Computed values

A surface Ge atom (bonded to 3 Ge, and to C of the adsorbate; 0.4 Å below the adsorbate-free surface's top heavy atom) beside reacted GaMe3 (split into C2H6Ga (on Ge) and CH3 (on Ge)) on adsorbate-free Ge(100) with buckled Ge-Ge dimers in a p(2×2) arrangement (adsorption density 0.78 nm⁻²) was studied in r²SCAN+rVV10 (remark: other products may be lower), where its d$_{min}$(Ge–Ge) equals 2.46 Å, its maximum bond distance r$_{max}$(Ge–Ge) equals 2.51 Å and its bond length between surface Ge and adsorbate C equals 1.97 Å.